We ran DFT (r2SCAN) on ZrTa₂Ge₆ (C222, orthorhombic) and found that its mean bond length at the Ta site for 10-fold coordination is 2.818 angstrom.